First-principles data

Q: What does r2SCAN give for rock-salt HfC [Fm-3m]?
A: The ρ_ph(300 K) along the best-conducting direction (r2SCAN) is 12.98 micro-ohm cm, the ρ_max/ρ_min over crystal directions in r2SCAN is 1.00, the r2SCAN electron-phonon resistivity at 77 K in the Ziman approximation is 0.96 micro-ohm cm, the temperature coefficient of resistivity (TCR) due to electron-phonon scattering at 300 K, calculated with r2SCAN is 0.509 % per K, the r2SCAN Drude scattering time τ at 300 K is 27.9 fs and the plasma energy ħω_p (r2SCAN) is 3.67 eV.

Task: estimate the r2SCAN result for orthorhombic Sc2MgN [Pmmn].
Answer: mean atomic volume 17 Å^3/atom